DFT results

a Si vacancy with added H near the interface of SiO2 on 4H-SiC(11-20) (4H-SiC side, 2.3 Å from interface no. 1) was studied in DFT (r2SCAN) (remark: one site in one model; the defect moves or rebonds away from this site; its rebonding leaves an atom further out short of a bond; the passivant doesn't stay bonded at the defect; its depth differs with its charge; not checked against measurements), where its binding energy (positive if bound) relative to interstitial H 6.8 Å into the 4H-SiC, Fermi level at the VBM of 4H-SiC equals 1.80 eV and its E_bind(H) w.r.t. H_i 6.8 Å into 4H-SiC, positive if bound, E_F = E_midgap of 4H-SiC equals 3.70 eV.